Simulation summary

Crystal & Space group & System & Method & Result \\
\hline
Ge1 Si1 Sn2 & No. 122 & at a temperature of 300 K & DFT-r2SCAN & cubic forces at classical thermal displacements percent of harmonic 16; four phonon percent of heat carrying phonons scattering 21; tunnelling percent of conductivity 0.00 \\
AgInP2O7 & P21/c & - & DFT-r2SCAN & electronic permittivity 2.95; ionic permittivity 5.94; refractive index 1.72; birefringence 0.022; reflectance below the gap 0.070; electronic polarisability 13.4 Å³ per formula unit \\
As1 La1 Se1 Sr1 & No. 160 & - & r2SCAN+rVV10 & rms displacement at 298 K (Sr, c) 0.091 Å; rms displacement at 298 K (Sr, perpendicular to c) 0.095 Å; rms displacement at 298 K (La, c) 0.087 Å; rms displacement at 298 K (La, perpendicular to c) 0.083 Å; rms displacement at 298 K (As, c) 0.091 Å; rms displacement at 298 K (As, perpendicular to c) 0.086 Å \\
wurtzite MgTe & - & - & DFT-r2SCAN & Frohlich binding (hole) 47 meV; Frohlich binding (electron) 20 meV \\